DFT results

DD-PBE0 on HSE06 geometries run on wurtzite aluminium nitride (space group P63mc), Sc_Al-H_i associate, charge 0, spin 1/2, about Cs symmetry, nucleus: N with 4 Al at 1.89 to 1.93 Å and 1 H at 2.09 Å, 2.09 Å from the atom with the most spin, mean of 2 alike (remark: this charge is never the stable one) finished: isotropic ¹⁴N hyperfine coupling a = 12.0 MHz, axial ¹⁴N hyperfine coupling b (A∥ = a + 2b) = 3.80 MHz, quadrupole coupling eQVzz/h of ¹⁴N = 0.24 MHz, net spin on the atom (in its Voronoi cell) = 0.068 electrons
rev-vdW-DF2 run on uncovered (0001) face of ruthenium, band of the skeletal bend at N bonded to two C and two Ru (mixed with the antisymmetric Ru-N stretch of N bonded to two C and two Ru; the 2nd highest in wavenumber of 3 such; one mode per cell) at the reacting site before the step NMe2* → NMe* + CH3* (earlier: NMe2 is adsorbed alone), computational cell 1.0 nm² in area (remark: not checked against measurements) finished: infrared intensity (per cell, field normal to the surface) = 0.0 km/mol
r2SCAN+rVV10 run on ferroelectric Pca2_1 Hf0.5Zr0.5O2(001) film sandwiched between Mo(110) electrodes under short-circuit conditions, 8 cation planes thick, ordered alloy, bcc Mo strained to fit the film, abrupt single-domain model, polarization relative to cubic fluorite, Pt replacing the metal in the top electrode's first plane, P pointing away from the top interface (remark: the same calculation in HSE06 missed its lab check; an electrode reconstructed) finished: electron barrier (interface that the polarization points away from) = 2.22 eV, electron barrier (interface that the polarization points toward) = 1.49 eV, hole barrier (interface that the polarization points away from) = 2.35 eV, hole barrier (interface that the polarization points toward) = 3.08 eV
r2SCAN on HSE06 geometries run on zinc blende gallium monophosphide, Zn_Ga-H_i associate, charge -1, spin 1/2, about Cs symmetry, nucleus: H with 1 P at 1.51 Å, part of the defect, 4.08 Å from the atom with the most spin (remark: this charge is never the stable one) finished: isotropic ¹H hyperfine coupling a = 425 MHz, axial ¹H hyperfine coupling b (A∥ = a + 2b) = 0.96 MHz, net spin on the atom (in its Voronoi cell) = 0.204 electrons
HSE06 on r2SCAN geometries run on amorphous In-Ga-Zn-O (In:Ga:Zn = 1:4:1), O atom (bonded to 1 In and 2 Ga; 3.06 Å from the defect) at interstitial H (charge -1; as a hydroxyl; nearest metals Ga at 2.3 Å, Ga at 2.4 Å, Ga at 2.6 Å, Ga at 2.7 Å and Ga at 2.8 Å) (remark: such values missed their lab check; a learned potential made the glass; metals trap two of the electrons, and in HSE06 such forms are almost never as stable as charge +1; includes a lasting rearrangement of the glass) finished: quadrupole coupling C_Q of ¹⁷O = 4.86 MHz
r2SCAN+rVV10 run on Ge(111), with one H on each top Ge atom, etch step (*Ge)SiH2(OH) + H2O(g) → *GeH + SiH2(OH)2(g) (H2O breaking the last Si-Ge back bond), 1.25 nm² cell (remark: its k-points omit Γ, so the gap may be too wide) finished: lowest unoccupied level of the slab (after the step, with any gaseous product gone, relative to vacuum) = -3.20 eV
r2SCAN+rVV10 run on Pca2₁ Hf0.75Zr0.25O2 with 12.5% Y on cation sites, compensated by vacancies on 3.12% of O sites, 0 GPa, Hf21Zr7Y4O62 quasirandom supercell, single configuration finished: lattice constant a = 5.251 Å, lattice constant b = 5.067 Å, lattice constant c = 5.116 Å
r2SCAN molecular dynamics run on rearranged form of amorphous SiO2 with F, one impact of a neutral 25 eV Ar atom, incident along the normal, aimed at a point 0.1 Å from the highest atom, which is F, on a line that passes 0.10 Å from F 0.8 Å above the top and 1.02 Å from Si 0.4 Å below the top, slab at 0 K, depths below the host's highest atom, negative above it (remark: the total energy wasn't well conserved; one trajectory, not a mean; a learned potential made the glass) finished: kinetic energy of the projectile (at 109.3 fs) = 0.66 eV, kinetic energy of the projectile (at 309.9 fs) = 0.76 eV, kinetic energy of the projectile (at 513.9 fs) = 0.32 eV, kinetic energy of the projectile (at 708.9 fs) = 0.56 eV, kinetic energy of the projectile (at 945.9 fs) = 0.54 eV
r2SCAN meta-GGA run on Si in fcc Ir (at the Σ5 (001) twist GB), on Ir sites, solute coverage 1.35 atoms/nm² finished: shortest Si-Ir distance = 2.36 Å, Bader charge of the Si solute = 1.24 e, expansion normal to the boundary, relative to the clean one = -0.04 Å
r2SCAN meta-GGA run on zinc blende ZnSe, Na_i, most stable configuration on the diffusion path (remark: not checked against measurements) finished: relaxation volume (charge +1, Fermi level at the valence band top) = 17.4 Å³, relaxation volume (charge +1, Fermi level at the conduction band bottom) = 27.9 Å³
r2SCAN ΔSCF on r2SCAN+rVV10 geometries run on uncovered (111) face of copper, O atom (in ClO2W; bonded to W, and to Cu of the surface; one of 2 alike) of reacted WO2Cl2 (split into ClO2W (on Cu) and Cl (on Cu)), surface coverage 1.14 nm⁻² (remark: its lab check passed, but had no case like this; other products may be lower) finished: core-level O 1s binding energy (from the Fermi level, calibrated to one measured line) = 530.21 eV
r2SCAN on HSE06 geometries run on diamond cubic elemental silicon, Ga_Si-Co_i associate, charge 0, spin 1, about C3v symmetry, nucleus: Co with 1 Ga at 2.43 Å and 9 Si at 2.45 to 2.76 Å, part of the defect and with the most spin finished: net spin on the atom (in its Voronoi cell) = 1.639 electrons
LAK on r2SCAN geometries run on amorphous In-Ga-Zn-O (In:Ga:Zn = 1:2:1), Zn atom (bonded to 5 O; 3.38 Å from the defect) at an O vacancy (charge +2; the missing O was bonded to 1 In, 2 Ga and 1 Zn; nearest metals In at 2.2 Å, Ga at 2.3 Å, Ga at 2.3 Å, Zn at 2.4 Å and Ga at 3.2 Å) (remark: such values missed their lab check; a learned potential made the glass; includes a lasting rearrangement of the glass) finished: quadrupole coupling C_Q of ⁶⁷Zn = -7.7 MHz
r2SCAN meta-GGA run on amorphous In-Ga-Zn-O (In:Ga:Zn = 2:3:1), interstitial H (charge -1) (remark: not checked against measurements; a learned potential made the glass; without the cell's charged background, about 0.2 eV higher per unit of positive charge; with the core hole its sign may differ; some sites aren't minima in HSE06; some sites include a lasting rearrangement of the glass; most sites probably have a lower form) finished: initial-state O 1s binding-energy shift (averaged over the O within 4 Å of the defect, relative to the same atoms without it, mean over 32 sites) = -0.09 eV, initial-state O 1s binding-energy shift (averaged over the O within 4 Å of the defect, relative to the same atoms without it, lowest of 32 sites) = -0.25 eV, initial-state O 1s binding-energy shift (averaged over the O within 4 Å of the defect, relative to the same atoms without it, highest of 32 sites) = 0.21 eV
r2SCAN with semicore states run on a-In-Zn-O (cation ratio In:Zn = 5:1), In atom (bonded to 6 O at 2.14 to 2.26 Å), defect-free, melt-quenched sample 7 (remark: such values missed their lab check, which had only other elements; a learned potential made the glass) finished: quadrupole coupling C_Q of ¹¹⁵In = 112 MHz
RPBE//rev-vdW-DF2 run on the reaction cyclo[CCH2CH2CHCHCH2CH2CH]* → cyclo[CCH2CHCHCHCH2CH2CH]* + H* on Al/Cu-terminated θ-CuAl2(101) finished: activation barrier from the adsorbed reactant = 1.37 eV
HSEsol run on BN (boron nitride) (space group F-43m), Be_B-Be_B associate, lowest formation energy configuration for each q (remark: the pair may not be bound; not checked against measurements) finished: transition level above valence band (-1/-2) = 1.33 eV, pressure coefficient of the transition level's height above the valence band (-1/-2) = 2 meV/GPa, pressure coefficient of the transition level's depth below the conduction band (-1/-2) = 1 meV/GPa
r2SCAN ΔSCF on r2SCAN+rVV10 geometries run on zinc-blende ZnS(110) with as many H2S as top-layer Zn, one in three dissociated to SH and H, C atom (in C2H6In; bonded to 3 H and In; one of 2 alike) of the adsorbed product of the step S-H* + InMe3 → S-InMe2* + CH4, surface coverage 0.82 nm⁻² (remark: not checked against measurements; the surface is metastable, as it has a lower form; the product may have lower forms) finished: core-level C 1s binding-energy shift (relative to C bonded to 3 H and In in gaseous InMe3) = -0.84 eV, initial-state part of the C 1s shift (relative to C bonded to 3 H and In in gaseous InMe3) = 0.34 eV, final-state (screening) part of the C 1s shift (relative to C bonded to 3 H and In in gaseous InMe3) = -1.18 eV
transition-state theory with Eckart tunneling on r2SCAN-D4//ωB97X-D3(BJ) (ωB97X-V for some structures) run on gas-phase conversion of RuCl2(CO)3 to Ru(CH3O)Cl(CO)3 via protonolysis by CH3OH with release of HCl (remark: the same calculation in ωB97M-V missed its lab check on rates; the pair may be trapped as a complex) finished: log10 of the rate constant in cm³ molecule⁻¹ s⁻¹ (100 °C, high-pressure limit) = -17.2, log10 of the rate constant in cm³ molecule⁻¹ s⁻¹ (200 °C, high-pressure limit) = -16.5, log10 of the rate constant in cm³ molecule⁻¹ s⁻¹ (300 °C, high-pressure limit) = -16.1, log10 of the rate constant in cm³ molecule⁻¹ s⁻¹ (400 °C, high-pressure limit) = -15.7
r2SCAN meta-GGA run on amorphous In-Ga-Zn oxide (In:Ga:Zn = 3:2:1), Ga atom (bonded to 5 O; 3.77 Å from the defect) at interstitial H (charge -1; as a hydroxyl; nearest metals In at 2.6 Å, Ga at 2.6 Å, In at 2.6 Å, In at 2.6 Å and Ga at 2.9 Å) (remark: not checked against measurements; a learned potential made the glass; it may ionize in a larger cell; metals trap two of the electrons, and in HSE06 such forms are almost never as stable as charge +1; without the cell's charged background, about 0.2 eV higher per unit of positive charge; with the core hole its sign may differ) finished: initial-state Ga 1s binding-energy shift (relative to its element's mean in the defect-free film) = 0.19 eV, initial-state Ga 1s binding-energy shift (relative to the same atom without the defect) = -0.28 eV
rev-vdW-DF2 run on 6-atom Au cluster on the hydroxylated m-HfO2 (-111) surface, with terminal and bridging OH coverages of 2.3 and 2.3 nm⁻², lowest-energy isomer identified, without surface reaction (remark: the same calculation in r2SCAN+rVV10 missed its lab check; rests on an intact structure that is metastable against reacting with the surface; the flat form isn't level) finished: binding energy per atom against isolated adatoms (positive if bound) = 1.39 eV, energy to detach one atom as an isolated adatom = 2.01 eV, energy per atom relative to the bulk metal = 1.00 eV, binding energy per atom against free atoms (positive if bound) = 2.37 eV, energy to split into adsorbed clusters of 4 and 2 atoms = 0.43 eV, energy to split into adsorbed clusters of 3 and 3 atoms = 2.16 eV
r2SCAN with semicore states run on amorphous Ga-Zn oxide (Ga:Zn = 2:1), O atom (bonded to 2 Ga at 1.79 to 1.82 Å), defect-free, quenched sample 7 (remark: such values missed their lab check; a learned potential made the glass) finished: quadrupole coupling C_Q of ¹⁷O = 4.82 MHz
ωB97M-V/SMD//B3LYP-D4 run on the aqueous cleavage of the Si-O bond of Si(OH)3-OSi(CH3)3 (a cluster model of a silylated oxide or low-k film) by HF, 3 further explicit waters, etchant at 1 mol/L, associative path (remark: this method missed its lab check; in ωB97M-V/SMD it lies below a neighboring minimum, so is no barrier from that side) finished: Gibbs energy of the second transition state relative to the separated reactants (H transfer, 25 °C) = 45.5 kJ/mol
r2SCAN meta-GGA run on cubic aluminium arsenide, Si_Al-V_Al associate, defect charge of -2 (remark: such values missed their lab check; one k-point can split like atoms by about 0.3 eV) finished: initial-state As 3d binding-energy shift from the perfect crystal (one atom 1.2 Å from the defect's centre) = -0.80 eV, initial-state As 3d binding-energy shift from the perfect crystal (mean over 2 atoms 3.0 Å from the defect's centre) = -1.43 eV, initial-state As 3d binding-energy shift from the perfect crystal (mean over 2 atoms 3.1 Å from the defect's centre) = -0.08 eV, initial-state As 3d binding-energy shift from the perfect crystal (one atom 4.0 Å from the defect's centre) = -1.45 eV, initial-state As 3d binding-energy shift from the perfect crystal (one atom 4.2 Å from the defect's centre) = 0.03 eV